DFT results

compound & system & method & remark & lg(k/s⁻¹) per bond from Eyring theory at 80 °C and c(etchant) = 1 mol/L \\
\hline
the aqueous cleavage of the Si-N bond of Si(NH2)3-NHBH2 (a cluster model of SiBN) by HF & 3 further explicit waters, etchant at 1 mol/L, associative path & DLPNO-CCSD(T)/CBS//B3LYP-D4 plus ωB97M-V/SMD solvation & this method missed its lab check; the change with temperature is unreliable; probably overstates the barrier, as another protonated group would leave first; ωB97M-V's Si-N barriers are far below those from measured etch rates & -1.8 \\
aqueous oxidation of the Si-C bond of Si(OSiH3)3-CH3 (a cluster model of a low-k organosilicate) by peracetic acid & 3 extra explicit H2O, [etchant] = 1 M, multistep oxidation pathway & LC-ωPBE-D3(BJ)/SMD//B3LYP-D4 & this method missed its lab check; the change with temperature is unreliable & -17.4 \\
aqueous cleavage of the Si-N bond of SiCl(OH)2-NHSiH3 (a cluster model of nitride with leftover Cl) by HF & 3 additional explicit H₂O, etchant at 1 mol L⁻¹, associative reaction path & DLPNO-CCSD(T)/CBS//B3LYP-D4 plus ωB97M-V/SMD solvation & this method missed its lab check; the change with temperature is unreliable; ωB97M-V's Si-N barriers are far below those from measured etch rates & 3.4 \\
aqueous cleavage of the Sb-O bond of Sb(OH)2-OSb(OH)2 (a cluster model of the native oxide of a III-V compound of Sb) by F⁻ & 3 additional explicit H₂O, etchant at 1 mol L⁻¹, associative reaction path & r2SCAN-D4/SMD//B3LYP-D4 & this method missed its lab check; the change with temperature is unreliable & 4.4 \\